Calculated properties

r2SCAN gives ZrIrIn in No. 189 an elastic constant C11 of 256 GPa, an elastic constant C12 of 159 GPa, an elastic constant C13 of 122 GPa, an elastic constant C33 of 178 GPa and an elastic constant C44 of 85.8 GPa. r2SCAN gives Zr5Ni in No. 8 an interband imaginary permittivity ε″ at 0.5 eV of 107, an interband imaginary permittivity ε″ at 0.75 eV of 64, an interband imaginary permittivity ε″ at 1 eV of 53, an interband imaginary permittivity ε″ at 1.25 eV of 41, an interband imaginary permittivity ε″ at 1.5 eV of 31 and an interband imaginary permittivity ε″ at 2 eV of 23. r2SCAN+rVV10 predicts that Tl2SnS3 in No. 2 has a minimum tin–sulfur bond distance d_min of 2.35 angstrom and a minimum thallium–sulfur bond distance d_min of 3.01 angstrom. r2SCAN gives Ag6Au5Ga in No. 71 a resistivity–mean free path product along the worst axis of 12.5 ×10⁻¹⁶ Ω m². r2SCAN+rVV10 gives C14H10 in P21 an elastic constant C46 of -1.3 GPa. HSE06 predicts that NaMn5Cl12 in No. 12 has a computed energy gap of 0.56 eV. r2SCAN gives KY(SeO4)2 in No. 12 an electron effective mass for density of states calculations of 0.65 m_e, an effective density of states for electrons at T = 300 K of 1.3e+19 cm^-3, an energy of the next conduction band above the lowest one of 1.14 eV, a hole effective mass m_h* of 5.4 m_e, a DOS effective mass m*_DOS (holes) of 9.1 m_e and a valence-band effective DOS at 300 K of 6.8e+20 cm^-3. r2SCAN gives RbNa2Np2O7 in No. 139 an electron effective mass in the ab plane of 1.9 m_e.